Q: What does DFT (r2SCAN) give for Sr2Mg2SiN4 (space group P-1)?
A: The E_f is -0.99 eV/atom.

Q: What does DFT (r2SCAN) give for V₅Fe₄B₂ (space group Cmmm)?
A: The E_f is -0.32 eV/atom.

Q: What does r²SCAN+rVV10 give for BrF (space group P2₁2₁2₁)?
A: The E_f is -0.60 eV/atom.

Task: estimate the DFT (r2SCAN) result for InMo₃N₅ (space group P6̄2m).
Answer: E_f -0.38 eV/atom

Task: estimate the r²SCAN+U result for HgNi₄O₅ (space group P6₃/mmc).
Answer: E_f -1.06 eV/atom

Task: estimate the DFT (r2SCAN) result for WCu (space group P2/m).
Answer: E_f 0.06 eV/atom

Task: estimate the r²SCAN+rVV10 result for CuZnCoFeS₄ (space group P222₁).
Answer: E_f -0.61 eV/atom

Q: What does DFT (r2SCAN) give for Ca₃ScAlSb₄ (space group Cmc2₁)?
A: The E_f is -0.99 eV/atom.

Task: estimate the DFT (r2SCAN) result for Ge₃MoO₈ (space group C2/m).
Answer: E_f -1.82 eV/atom

Q: What does DFT (r2SCAN) give for Cr₆C (space group C2/m)?
A: The E_f is 0.02 eV/atom.

Task: estimate the r²SCAN+U result for CrMoF₇ (space group P1̄).
Answer: E_f -2.84 eV/atom

Task: estimate the DFT (r2SCAN) result for cubic CuTi₂S₄.
Answer: E_f -1.36 eV/atom